transition state for the gas-phase protolysis reaction Al(CH₃O)(CH₃)₂ + CH₃OH → Al(CH₃O)₂(CH₃) + CH₄, on the S = 0 spin surface by ωB97X-D3(BJ) => absolute frequency of the imaginary mode 1277 cm^-1, Al–H bond length (additional bond between the reactants) 1.80 angstrom, order of the additional aluminum-hydrogen bond between the two reacting species from Mayer analysis 0.14, overall charge on the first reactant's atoms by Hirshfeld (stockholder) partitioning -0.03 e
TS of the ligand exchange WO(CH₃)₂F₂(g) + Al(CH₃)₃(g) → WO(CH₃)₃F(g) + Al(CH₃)₂F(g), step 2 of 2 on the singlet surface by ωB97X-D3(BJ) => absolute frequency of the imaginary mode 83 cm^-1, overall charge on the first reactant's atoms by Hirshfeld (stockholder) partitioning -0.17 e
transition state for the gas-phase protolysis reaction PtF₆ + HCOOH → Pt(HCOO)F₅ + HF, S = 1 pathway by ωB97X-D3(BJ) => absolute frequency of the imaginary mode 159 cm^-1, overall charge on the first reactant's atoms by Hirshfeld (stockholder) partitioning -0.32 e, spin density summed over the first reactant's atoms 1.00
transition state 2 for aqueous-phase rupture of the Si–N bond by H₂O with H₃PO₄ assistance in a Si(NHSiH₃)(NH₂)₂-NH₂ cluster representing silicon nitride, 3 further explicit waters, etchant at 1 mol/L, associative path; at this point: 2 H transfers by B3LYP-D4/C-PCM => imaginary-mode frequency ν_i (magnitude) 880 cm^-1